DFT results

With ωB97M-V//ωB97X-D3(BJ), we obtain for the gas-phase dissociative ionization e⁻ + BEt2Cl → BEtCl⁺ + C2H5 + 2 e⁻ (remark: not checked against measurements) a thermochemical threshold energy at 0 K of 10.83 eV.
With ωB97M-V//ωB97X-D3(BJ), we obtain for the gas-phase DEA channel BCl2(OSiH3) + e⁻ → BCl2 + SiH3O⁻ (remark: not checked against measurements) a thermochemical threshold energy at 0 K of 3.29 eV.
With CCSD(T)//ωB97X-D3(BJ), we obtain for dissociative electron attachment to gas-phase PO2(OH) yielding PO(OH)⁻ + O (remark: not checked against measurements) a thermochemical threshold energy at 0 K of 4.64 eV.
With PBE0-D3(BJ)//ωB97X-D3(BJ), we obtain for the gas-phase dissociative ionization e⁻ + SnEt2Cl2 → SnEt2Cl + Cl⁺ + 2 e⁻ (remark: not checked against measurements) a thermochemical threshold energy at 0 K of 16.99 eV.
Calculations on dissociative electron attachment to gas-phase RuHF3 yielding RuF3⁻ + H with ωB97M-V//ωB97X-D3(BJ) (remark: not checked against measurements; a ground state's spin is unsure) yield a thermochemical threshold energy at 0 K of -0.68 eV.
With B2GP-PLYP-D3(BJ)//ωB97X-D3(BJ), we obtain for BrF3⁺ formation from gas-phase BrF4 (e⁻ + BrF4 → BrF3⁺ + F + 2e⁻) (remark: not checked against measurements) a thermochemical threshold energy at 0 K of 13.11 eV.
Calculations on SiOCl⁺ formation from gas-phase SiOClBr (e⁻ + SiOClBr → SiOCl⁺ + Br + 2e⁻) with CCSD(T)//ωB97X-D3(BJ) (remark: not checked against measurements) yield a thermochemical threshold energy at 0 K of 12.83 eV.
With r2SCAN-D4//ωB97X-D3(BJ), we obtain for the gas-phase dissociative ionization e⁻ + InMe2(StBu) → InMe(StBu)⁺ + CH3 + 2 e⁻ (remark: not checked against measurements) a thermochemical threshold energy at 0 K of 8.50 eV.
Calculations on the gas-phase dissociative electron attachment e⁻ + Nb(NH2)5 → Nb(NH2)4 + NH2⁻ with PBE0-D3(BJ)//ωB97X-D3(BJ) (remark: not checked against measurements) yield a thermochemical threshold energy at 0 K of 2.11 eV.
With B2GP-PLYP-D3(BJ)//ωB97X-D3(BJ), we obtain for RuF2⁺ formation from gas-phase RuHF2 (e⁻ + RuHF2 → RuF2⁺ + H + 2e⁻) (remark: not checked against measurements) a thermochemical threshold energy at 0 K of 12.62 eV.
With r2SCAN-D4//ωB97X-D3(BJ), we obtain for the gas-phase dissociative ionization e⁻ + RuFCl → RuF + Cl⁺ + 2 e⁻ (remark: not checked against measurements) a thermochemical threshold energy at 0 K of 17.53 eV.
With PBE0-D3(BJ)//ωB97X-D3(BJ), we obtain for the gas-phase dissociative ionization e⁻ + SiMe3(NHtBu) → SiMe2(NHtBu) + CH3⁺ + 2 e⁻ (remark: not checked against measurements) a thermochemical threshold energy at 0 K of 13.71 eV.
Calculations on the gas-phase dissociative electron attachment e⁻ + Hdmpd → CH3C(CH)CH3⁻ + CH3CCH2 (parent molecule: 2,4-dimethyl-1,3-pentadiene) with PBE0-D3(BJ)//ωB97X-D3(BJ) (remark: not checked against measurements) yield a thermochemical threshold energy at 0 K of 4.03 eV.
With B2GP-PLYP-D3(BJ)//ωB97X-D3(BJ), we obtain for dissociative electron attachment to gas-phase IF7 yielding F⁻ and IF6 (remark: not checked against measurements) a thermochemical threshold energy at 0 K of -1.96 eV.
With r2SCAN-D4//ωB97X-D3(BJ), we obtain for the gas-phase dissociative ionization e⁻ + RhF6 → RhF5 + F⁺ + 2 e⁻ (remark: not checked against measurements) a thermochemical threshold energy at 0 K of 20.25 eV.
With PBE0-D3(BJ)//ωB97X-D3(BJ), we obtain for the gas-phase dissociative ionization e⁻ + LaCl2(NMe2) → LaCl2⁺ + NMe2 + 2 e⁻ (remark: not checked against measurements) a thermochemical threshold energy at 0 K of 9.53 eV.